Crystal  System  Theory  Remark  Result
Mo(CO)6 on bare beta-Si3N4(0001)  adsorbed as the whole molecule, 0.67 per square nanometre  rev-vdW-DF2//r2SCAN+rVV10  not checked against measurements; the surface is metastable, as it has a lower form; at best metastable, as a reacted form is lower in r2SCAN+rVV10  adsorption energy (negative if bound) -4.67 eV
(CH3)3CNH2 on the Rh(111) surface at a hexafluoroacetylacetonate precoverage of 1.3 nm⁻²  1.57 nm² cell, hfac: hexafluoroacetylacetonate  optB88-vdW//rev-vdW-DF2  the same calculation in rev-vdW-DF2 missed its lab check on clean surfaces  adsorption energy (negative if bound) -2.00 eV
GaMe3 adsorbed on Si(111), with one F on each top Si atom  adsorbed as the whole molecule, 0.87 per square nanometre  r2SCAN+rVV10  not checked against measurements; an idealized termination  adsorption energy (negative if bound) -0.34 eV
acetylacetone (enol) adsorbed on a free monolayer of MoSe2  adsorbed as the whole molecule, 0.66 per square nanometre  ωB97M-V//r2SCAN+rVV10  not checked against measurements  adsorption energy (negative if bound) -0.64 eV
CH3OH adsorbed on the (10-15) surface of ruthenium precovered with 1.2 dmpd per nm²  1.69 nm² cell, dmpd: 2,4-dimethylpentadienyl  RPBE//rev-vdW-DF2  the same calculation in rev-vdW-DF2 missed its lab check on clean surfaces  adsorption energy (negative if bound) -0.32 eV
Al(C2H5)Cl2 on Al-terminated NiAl(100)  -  RPBE//rev-vdW-DF2  the same calculation in rev-vdW-DF2 missed its lab check  adsorption energy (negative if bound) -1.69 eV; formation energy (against Al(s), CH4(g), HCl(g) and H2(g)) -2.19 eV
Pt(MeCp)Me3 adsorbed on bare monoclinic HfO2(001)  adsorbed as the whole molecule, 0.95 per square nanometre  RPBE-D3//r2SCAN+rVV10  not checked against measurements; partly dissociated, with a bond stretched by over 18%; the surface is metastable, as it has a lower form; a bond of the surface opens  adsorption energy (negative if bound) -1.83 eV
adsorbed methanol on the bare (110) surface of niobium  adsorbed as the whole molecule, 0.81 per square nanometre  r2SCAN+rVV10  this method missed its lab check; at best metastable, as a reacted form is lower in r2SCAN+rVV10  adsorption energy (negative if bound) -1.05 eV
atomic I adsorbed on Si-terminated MnP-type RhSi(011) (axes b < a < c) precovered with 4.4 CH2CHCH2 per nm²  in-plane cell area 1.58 nm²  RPBE//rev-vdW-DF2  the same calculation in rev-vdW-DF2 missed its lab check on clean surfaces  adsorption energy (negative if bound) -0.95 eV; change in adsorption energy from the clean surface (positive if weaker) 0.96 eV
IrF6 on the (211) surface of iridium precovered with 7.3 NH species per nm²  in-plane cell area 1.09 nm²  rev-vdW-DF2  this method missed its lab check on clean surfaces; includes a transfer of charge that depends on the cell, and is probably overstated  adsorption energy (negative if bound) -3.20 eV
Br on Mo3Si(110), Si-terminated and precovered with 11.8 Si adatoms/nm²  in-plane cell area 1.35 nm²  RPBE//rev-vdW-DF2  the same calculation in rev-vdW-DF2 missed its lab check on clean surfaces; the surface itself rearranges  adsorption energy (negative if bound) -2.71 eV; change in adsorption energy from the clean surface (positive if weaker) -0.27 eV
MoH2Cp2 adsorbed on Mo(321) precovered with 10.8 H per nm²  1.67 nm² cell  rev-vdW-DF2  this method missed its lab check on clean surfaces; an adsorbate's ring lies on the surface, and has nearly left its metal  adsorption energy (negative if bound) -3.13 eV